Relaxed structures from a DFT study of interstitial Na at the 30° Shockley partial in Ge (Fd-3m)

They can include metastable forms and reference structures, such as a clean host or a free molecule. Learned potentials proposed many of the starting structures, and made any amorphous part.

The defect in the perfect supercell (Ge576Na, charge +1), relaxed in r2SCAN:
577
Lattice="20.8635 -19.6703 0 20.8635 19.6703 0 0 0 16.0607" pbc="T T T"
Ge 20.862 -17.21 0.001
Ge 23.18 -16.393 0.001
Ge 16.226 -13.93 0
Ge 23.176 -13.935 0.001
Ge 18.544 -13.113 0
Ge 25.493 -13.117 0.003
Ge 11.591 -10.653 0
Ge 18.542 -10.655 0
Ge 25.477 -10.658 0.006
Ge 13.909 -9.835 0
Ge 20.859 -9.835 0
Ge 27.788 -9.83 0.023
Ge 13.909 -7.377 0
Ge 20.86 -7.378 0
Ge 27.803 -7.372 0.002
Ge 9.274 -6.557 0
Ge 16.226 -6.558 0
Ge 23.177 -6.556 0.001
Ge 30.117 -6.543 0.016
Ge 9.273 -4.099 0
Ge 16.227 -4.1 0
Ge 23.179 -4.098 0
Ge 30.126 -4.085 0.002
Ge 37.098 -4.086 0.006
Ge 4.638 -3.279 0
Ge 11.591 -3.281 0
Ge 18.545 -3.281 0
Ge 25.496 -3.276 0.001
Ge 32.439 -3.251 0.023
Ge 4.635 -0.821 0
Ge 11.591 -0.823 0
Ge 18.547 -0.824 0
Ge 25.498 -0.818 0
Ge 32.45 -0.796 0.006
Ge 39.412 -0.814 0.001
Ge 0.003 0.002 0.001
Ge 6.954 -0.004 0
Ge 13.91 -0.005 0
Ge 20.864 -0.002 0
Ge 27.815 0.005 0.001
Ge 34.773 0.008 0.003
Ge 6.95 2.453 0.001
Ge 13.911 2.453 0.001
Ge 20.866 2.456 0
Ge 27.818 2.463 0
Ge 34.772 2.466 0.001
Ge 9.269 3.268 0.001
Ge 16.231 3.267 0.001
Ge 23.183 3.278 0
Ge 30.135 3.284 0
Ge 37.091 3.282 0.001
Ge 9.264 5.725 0.006
Ge 16.239 5.724 0.003
Ge 23.186 5.736 0
Ge 30.136 5.741 0
Ge 11.587 6.53 0.005
Ge 18.554 6.551 0.001
Ge 25.502 6.558 0
Ge 32.454 6.559 0
Ge 11.568 8.982 0.038
Ge 18.561 9.009 0.003
Ge 25.504 9.016 0
Ge 20.875 9.836 0.001
Ge 27.821 9.837 0
Ge 13.932 12.326 0.038
Ge 20.869 12.294 0.001
Ge 27.82 12.295 0
Ge 16.251 13.127 0.005
Ge 23.186 13.115 0
Ge 23.184 15.573 0
Ge 18.553 16.399 0.001
Ge 13.98 9.785 0.121
Ge 19.704 -16.391 2.008
Ge 19.701 -13.933 2.008
Ge 26.653 -13.937 2.009
Ge 15.067 -13.111 2.008
Ge 22.019 -13.114 2.009
Ge 15.067 -10.654 2.008
Ge 22.012 -10.656 2.01
Ge 28.965 -10.661 2.015
Ge 10.433 -9.834 2.007
Ge 17.384 -9.835 2.008
Ge 24.327 -9.834 2.014
Ge 31.279 -9.833 2.027
Ge 10.432 -7.376 2.007
Ge 17.385 -7.378 2.008
Ge 24.333 -7.376 2.009
Ge 31.291 -7.374 2.012
Ge 12.75 -6.558 2.007
Ge 19.702 -6.558 2.008
Ge 26.649 -6.553 2.012
Ge 33.606 -6.542 2.027
Ge 5.797 -4.098 2.008
Ge 12.75 -4.1 2.007
Ge 19.704 -4.101 2.007
Ge 26.654 -4.095 2.008
Ge 33.615 -4.084 2.015
Ge 8.115 -3.28 2.008
Ge 15.068 -3.282 2.007
Ge 22.021 -3.279 2.008
Ge 28.97 -3.27 2.012
Ge 35.934 -3.27 2.012
Ge 1.16 -0.819 2.008
Ge 8.114 -0.822 2.008
Ge 15.069 -0.824 2.007
Ge 22.023 -0.821 2.007
Ge 28.974 -0.812 2.009
Ge 35.932 -0.812 2.01
Ge 3.478 -0.001 2.008
Ge 10.432 -0.005 2.008
Ge 17.388 -0.007 2.008
Ge 24.34 0.001 2.008
Ge 31.289 0.014 2.014
Ge 38.251 0.004 2.009
Ge 3.475 2.457 2.008
Ge 10.431 2.453 2.009
Ge 17.391 2.451 2.009
Ge 24.342 2.459 2.007
Ge 31.293 2.47 2.01
Ge 38.249 2.462 2.008
Ge 5.793 3.275 2.009
Ge 12.751 3.267 2.01
Ge 19.708 3.274 2.008
Ge 26.659 3.281 2.008
Ge 33.613 3.283 2.009
Ge 12.75 5.724 2.016
Ge 19.712 5.732 2.009
Ge 26.661 5.739 2.007
Ge 33.613 5.741 2.008
Ge 15.076 6.52 2.018
Ge 8.107 6.551 2.011
Ge 22.028 6.556 2.008
Ge 28.978 6.56 2.007
Ge 22.032 9.014 2.009
Ge 28.979 9.018 2.007
Ge 17.423 9.84 2.018
Ge 24.347 9.837 2.008
Ge 17.398 12.298 2.016
Ge 24.345 12.294 2.008
Ge 19.715 13.117 2.01
Ge 26.662 13.115 2.007
Ge 19.709 15.575 2.009
Ge 22.027 16.394 2.008
Ge 15.129 8.972 2.099
Ge 20.862 -17.211 4.016
Ge 23.18 -16.392 4.016
Ge 16.225 -13.932 4.015
Ge 23.178 -13.935 4.016
Ge 18.543 -13.113 4.015
Ge 25.495 -13.115 4.016
Ge 11.591 -10.653 4.015
Ge 18.54 -10.655 4.016
Ge 25.491 -10.657 4.017
Ge 13.908 -9.834 4.015
Ge 20.857 -9.835 4.017
Ge 27.808 -9.834 4.019
Ge 13.908 -7.377 4.015
Ge 20.859 -7.378 4.016
Ge 27.813 -7.376 4.016
Ge 9.274 -6.557 4.015
Ge 16.226 -6.558 4.015
Ge 23.176 -6.556 4.017
Ge 30.13 -6.552 4.018
Ge 9.274 -4.099 4.015
Ge 16.227 -4.101 4.015
Ge 23.179 -4.098 4.016
Ge 30.133 -4.094 4.016
Ge 37.094 -4.093 4.017
Ge 4.639 -3.278 4.015
Ge 11.591 -3.281 4.015
Ge 18.545 -3.282 4.015
Ge 25.496 -3.276 4.016
Ge 32.449 -3.269 4.019
Ge 4.637 -0.82 4.015
Ge 11.591 -0.823 4.016
Ge 18.548 -0.825 4.014
Ge 25.498 -0.818 4.015
Ge 32.453 -0.811 4.017
Ge 39.41 -0.817 4.016
Ge 0.001 0.001 4.016
Ge 6.955 -0.002 4.015
Ge 13.91 -0.007 4.016
Ge 20.864 -0.002 4.015
Ge 27.814 0.005 4.017
Ge 34.772 0.006 4.016
Ge 6.953 2.456 4.016
Ge 13.912 2.45 4.017
Ge 20.867 2.455 4.015
Ge 27.817 2.463 4.016
Ge 34.772 2.463 4.016
Ge 9.272 3.274 4.016
Ge 16.232 3.262 4.019
Ge 23.184 3.278 4.015
Ge 30.134 3.285 4.017
Ge 37.09 3.281 4.016
Ge 9.27 5.732 4.017
Ge 16.239 5.718 4.026
Ge 23.186 5.736 4.015
Ge 30.136 5.742 4.016
Ge 11.588 6.55 4.019
Ge 18.553 6.552 4.017
Ge 25.503 6.558 4.015
Ge 32.454 6.56 4.015
Ge 11.588 9.008 4.022
Ge 18.567 9.011 4.026
Ge 25.506 9.016 4.014
Ge 13.902 9.84 4.037
Ge 20.88 9.836 4.019
Ge 27.822 9.837 4.015
Ge 13.915 12.299 4.022
Ge 20.872 12.294 4.017
Ge 27.82 12.295 4.015
Ge 16.233 13.119 4.019
Ge 23.189 13.116 4.016
Ge 23.185 15.573 4.016
Ge 18.549 16.395 4.016
Ge 19.703 -16.391 6.023
Ge 19.701 -13.933 6.023
Ge 26.655 -13.936 6.023
Ge 15.067 -13.112 6.023
Ge 22.019 -13.114 6.023
Ge 15.065 -10.654 6.023
Ge 22.016 -10.656 6.023
Ge 28.972 -10.658 6.022
Ge 10.433 -9.834 6.023
Ge 17.382 -9.835 6.023
Ge 24.333 -9.835 6.023
Ge 31.289 -9.834 6.023
Ge 10.432 -7.376 6.023
Ge 17.384 -7.377 6.023
Ge 24.336 -7.377 6.023
Ge 31.293 -7.375 6.022
Ge 12.75 -6.558 6.023
Ge 19.701 -6.558 6.023
Ge 26.653 -6.554 6.022
Ge 33.61 -6.551 6.023
Ge 5.798 -4.098 6.023
Ge 12.75 -4.1 6.023
Ge 19.703 -4.1 6.023
Ge 26.656 -4.096 6.022
Ge 33.614 -4.092 6.023
Ge 8.115 -3.279 6.023
Ge 15.068 -3.283 6.023
Ge 22.02 -3.279 6.023
Ge 28.973 -3.274 6.022
Ge 35.932 -3.273 6.023
Ge 1.16 -0.819 6.023
Ge 8.114 -0.821 6.023
Ge 15.07 -0.825 6.023
Ge 22.023 -0.821 6.023
Ge 28.975 -0.816 6.022
Ge 35.932 -0.815 6.023
Ge 3.478 0 6.023
Ge 10.432 -0.003 6.023
Ge 17.389 -0.011 6.023
Ge 24.339 0.001 6.023
Ge 31.292 0.008 6.023
Ge 38.25 0.003 6.023
Ge 17.395 2.445 6.023
Ge 3.476 2.458 6.023
Ge 10.432 2.454 6.023
Ge 24.342 2.459 6.023
Ge 31.294 2.465 6.023
Ge 38.249 2.461 6.023
Ge 5.794 3.277 6.023
Ge 12.75 3.271 6.023
Ge 19.709 3.273 6.023
Ge 26.658 3.282 6.023
Ge 33.612 3.282 6.023
Ge 12.752 5.729 6.022
Ge 19.713 5.732 6.023
Ge 26.661 5.739 6.023
Ge 33.612 5.74 6.023
Ge 15.07 6.549 6.023
Ge 8.109 6.554 6.023
Ge 22.029 6.555 6.023
Ge 28.977 6.561 6.023
Ge 15.078 9.008 6.023
Ge 22.038 9.013 6.023
Ge 28.979 9.018 6.023
Ge 17.395 9.837 6.023
Ge 24.352 9.837 6.023
Ge 17.394 12.295 6.023
Ge 24.347 12.295 6.023
Ge 19.711 13.116 6.023
Ge 26.663 13.115 6.023
Ge 19.708 15.574 6.023
Ge 22.026 16.393 6.023
Ge 20.862 -17.211 8.03
Ge 23.18 -16.393 8.03
Ge 16.225 -13.931 8.03
Ge 23.177 -13.935 8.03
Ge 18.543 -13.113 8.03
Ge 25.495 -13.115 8.029
Ge 11.591 -10.653 8.03
Ge 18.54 -10.655 8.029
Ge 25.491 -10.657 8.028
Ge 13.908 -9.834 8.03
Ge 20.857 -9.835 8.028
Ge 27.808 -9.834 8.026
Ge 13.908 -7.377 8.03
Ge 20.859 -7.378 8.03
Ge 27.813 -7.376 8.029
Ge 9.274 -6.557 8.03
Ge 16.226 -6.558 8.03
Ge 23.176 -6.556 8.029
Ge 30.13 -6.552 8.027
Ge 9.274 -4.099 8.03
Ge 16.227 -4.1 8.031
Ge 23.179 -4.098 8.03
Ge 30.133 -4.093 8.029
Ge 37.094 -4.093 8.028
Ge 4.639 -3.278 8.03
Ge 11.591 -3.281 8.03
Ge 18.545 -3.282 8.031
Ge 25.496 -3.276 8.029
Ge 32.449 -3.269 8.026
Ge 4.637 -0.82 8.03
Ge 11.591 -0.823 8.03
Ge 18.548 -0.826 8.031
Ge 25.498 -0.818 8.03
Ge 32.453 -0.811 8.028
Ge 39.41 -0.817 8.03
Ge 0.001 0.001 8.03
Ge 6.955 -0.002 8.03
Ge 13.91 -0.007 8.03
Ge 20.864 -0.002 8.031
Ge 27.814 0.005 8.028
Ge 34.772 0.006 8.029
Ge 6.953 2.456 8.03
Ge 13.912 2.45 8.028
Ge 20.867 2.455 8.03
Ge 27.817 2.463 8.03
Ge 34.772 2.464 8.03
Ge 9.272 3.274 8.03
Ge 16.232 3.263 8.026
Ge 23.184 3.278 8.031
Ge 30.134 3.286 8.028
Ge 37.09 3.281 8.03
Ge 9.27 5.732 8.028
Ge 16.239 5.718 8.02
Ge 23.187 5.736 8.03
Ge 30.136 5.742 8.03
Ge 11.588 6.55 8.027
Ge 18.553 6.552 8.029
Ge 25.503 6.558 8.03
Ge 32.454 6.56 8.03
Ge 11.588 9.008 8.023
Ge 18.567 9.011 8.02
Ge 25.506 9.016 8.031
Ge 13.902 9.84 8.008
Ge 20.88 9.836 8.027
Ge 27.822 9.837 8.031
Ge 13.915 12.299 8.023
Ge 20.872 12.294 8.028
Ge 27.82 12.295 8.031
Ge 16.233 13.119 8.027
Ge 23.189 13.116 8.03
Ge 23.185 15.573 8.03
Ge 18.549 16.395 8.03
Ge 15.128 8.973 9.946
Ge 19.703 -16.391 10.037
Ge 19.701 -13.933 10.037
Ge 26.653 -13.937 10.036
Ge 15.067 -13.111 10.038
Ge 22.019 -13.114 10.037
Ge 15.067 -10.654 10.038
Ge 22.012 -10.657 10.035
Ge 28.965 -10.661 10.03
Ge 10.433 -9.834 10.038
Ge 17.384 -9.835 10.038
Ge 24.326 -9.834 10.031
Ge 31.279 -9.833 10.018
Ge 10.432 -7.376 10.038
Ge 17.385 -7.377 10.038
Ge 24.333 -7.376 10.036
Ge 31.291 -7.373 10.033
Ge 12.75 -6.557 10.038
Ge 19.702 -6.558 10.038
Ge 26.649 -6.553 10.033
Ge 33.606 -6.542 10.018
Ge 5.797 -4.098 10.038
Ge 12.75 -4.1 10.038
Ge 19.704 -4.101 10.038
Ge 26.654 -4.095 10.037
Ge 33.615 -4.084 10.03
Ge 8.115 -3.28 10.038
Ge 15.068 -3.281 10.038
Ge 22.021 -3.279 10.038
Ge 28.97 -3.27 10.033
Ge 35.934 -3.27 10.034
Ge 1.16 -0.819 10.037
Ge 8.114 -0.822 10.037
Ge 15.069 -0.824 10.038
Ge 22.023 -0.821 10.038
Ge 28.974 -0.812 10.036
Ge 35.932 -0.812 10.036
Ge 3.478 -0.001 10.037
Ge 10.432 -0.005 10.038
Ge 17.388 -0.007 10.038
Ge 24.34 0.001 10.038
Ge 31.289 0.014 10.031
Ge 38.251 0.004 10.037
Ge 3.475 2.457 10.037
Ge 10.431 2.453 10.036
Ge 17.391 2.451 10.037
Ge 24.342 2.459 10.038
Ge 31.293 2.47 10.035
Ge 38.249 2.462 10.037
Ge 5.793 3.275 10.037
Ge 12.751 3.267 10.035
Ge 19.708 3.274 10.038
Ge 26.659 3.281 10.038
Ge 33.613 3.283 10.037
Ge 12.75 5.724 10.029
Ge 19.712 5.732 10.036
Ge 26.661 5.739 10.038
Ge 33.613 5.741 10.038
Ge 15.076 6.52 10.028
Ge 8.107 6.551 10.034
Ge 22.028 6.556 10.038
Ge 28.978 6.56 10.038
Ge 22.032 9.014 10.037
Ge 28.979 9.018 10.039
Ge 17.423 9.84 10.028
Ge 24.347 9.837 10.038
Ge 17.398 12.298 10.03
Ge 24.345 12.294 10.038
Ge 19.715 13.117 10.036
Ge 26.662 13.115 10.038
Ge 19.709 15.575 10.036
Ge 22.027 16.394 10.037
Ge 13.98 9.785 11.925
Ge 20.862 -17.21 12.045
Ge 23.18 -16.393 12.045
Ge 16.226 -13.93 12.045
Ge 23.176 -13.935 12.045
Ge 18.544 -13.113 12.045
Ge 25.493 -13.117 12.043
Ge 11.591 -10.653 12.046
Ge 18.542 -10.655 12.045
Ge 25.477 -10.658 12.039
Ge 13.909 -9.835 12.046
Ge 20.859 -9.835 12.045
Ge 27.788 -9.83 12.022
Ge 13.909 -7.377 12.046
Ge 20.86 -7.378 12.045
Ge 27.803 -7.371 12.043
Ge 9.274 -6.557 12.046
Ge 16.226 -6.558 12.046
Ge 23.177 -6.556 12.045
Ge 30.117 -6.543 12.029
Ge 9.273 -4.099 12.046
Ge 16.227 -4.1 12.046
Ge 23.179 -4.098 12.045
Ge 30.126 -4.085 12.043
Ge 37.098 -4.086 12.04
Ge 4.638 -3.279 12.045
Ge 11.591 -3.28 12.046
Ge 18.545 -3.281 12.046
Ge 25.496 -3.276 12.045
Ge 32.439 -3.251 12.022
Ge 4.635 -0.821 12.045
Ge 11.591 -0.823 12.045
Ge 18.547 -0.824 12.046
Ge 25.498 -0.818 12.045
Ge 32.45 -0.796 12.039
Ge 39.412 -0.813 12.044
Ge 0.003 0.002 12.045
Ge 6.954 -0.004 12.045
Ge 13.91 -0.005 12.046
Ge 20.864 -0.002 12.046
Ge 27.815 0.005 12.045
Ge 34.773 0.008 12.043
Ge 6.95 2.453 12.044
Ge 13.911 2.453 12.045
Ge 20.866 2.456 12.046
Ge 27.818 2.463 12.045
Ge 34.772 2.466 12.045
Ge 9.269 3.268 12.045
Ge 16.231 3.267 12.044
Ge 23.183 3.278 12.045
Ge 30.135 3.284 12.045
Ge 37.091 3.282 12.045
Ge 9.264 5.725 12.04
Ge 16.239 5.724 12.043
Ge 23.186 5.736 12.046
Ge 30.136 5.741 12.046
Ge 11.587 6.53 12.04
Ge 18.554 6.551 12.044
Ge 25.502 6.558 12.045
Ge 32.454 6.559 12.046
Ge 11.568 8.983 12.008
Ge 18.561 9.009 12.043
Ge 25.504 9.016 12.046
Ge 20.875 9.836 12.044
Ge 27.821 9.837 12.046
Ge 13.932 12.326 12.008
Ge 20.869 12.294 12.045
Ge 27.82 12.295 12.046
Ge 16.251 13.127 12.04
Ge 23.186 13.115 12.046
Ge 23.184 15.573 12.045
Ge 18.553 16.399 12.044
Ge 19.706 -16.388 14.053
Ge 19.703 -13.931 14.053
Ge 26.64 -13.949 14.053
Ge 15.067 -13.112 14.053
Ge 22.02 -13.113 14.053
Ge 15.067 -10.654 14.053
Ge 22.016 -10.656 14.053
Ge 28.862 -10.696 14.053
Ge 31.151 -9.885 14.053
Ge 10.433 -9.834 14.053
Ge 17.384 -9.835 14.053
Ge 24.332 -9.834 14.053
Ge 10.432 -7.376 14.053
Ge 17.385 -7.378 14.053
Ge 24.333 -7.376 14.053
Ge 31.249 -7.344 14.053
Ge 12.75 -6.558 14.053
Ge 19.702 -6.558 14.053
Ge 26.649 -6.553 14.053
Ge 33.613 -6.404 14.053
Ge 5.797 -4.098 14.053
Ge 12.75 -4.1 14.053
Ge 19.704 -4.1 14.053
Ge 26.654 -4.094 14.053
Ge 33.613 -3.976 14.053
Ge 8.115 -3.28 14.053
Ge 15.068 -3.281 14.053
Ge 22.021 -3.279 14.053
Ge 28.97 -3.27 14.053
Ge 35.959 -3.252 14.053
Ge 1.158 -0.82 14.053
Ge 8.113 -0.822 14.053
Ge 15.069 -0.823 14.053
Ge 22.023 -0.821 14.053
Ge 28.974 -0.812 14.053
Ge 35.939 -0.797 14.053
Ge 3.476 -0.004 14.053
Ge 10.432 -0.004 14.053
Ge 17.387 -0.006 14.053
Ge 24.34 0.001 14.053
Ge 31.291 0.009 14.053
Ge 38.258 0.012 14.053
Ge 3.47 2.453 14.053
Ge 10.43 2.454 14.053
Ge 17.391 2.452 14.053
Ge 24.342 2.459 14.053
Ge 31.294 2.466 14.053
Ge 38.252 2.468 14.053
Ge 5.788 3.266 14.053
Ge 12.75 3.269 14.053
Ge 19.707 3.274 14.053
Ge 26.659 3.281 14.053
Ge 33.613 3.283 14.053
Ge 12.751 5.728 14.053
Ge 19.711 5.733 14.053
Ge 26.661 5.739 14.053
Ge 33.613 5.74 14.053
Ge 8.098 6.522 14.053
Ge 15.076 6.53 14.053
Ge 22.027 6.556 14.053
Ge 28.978 6.56 14.053
Ge 15.114 8.983 14.053
Ge 22.03 9.014 14.053
Ge 28.979 9.018 14.053
Ge 17.414 9.837 14.053
Ge 24.346 9.837 14.053
Na 12.748 10.656 14.053
Ge 17.395 12.296 14.053
Ge 24.344 12.294 14.053
Ge 19.712 13.116 14.053
Ge 26.661 13.115 14.053
Ge 19.707 15.574 14.053
Ge 22.026 16.392 14.053
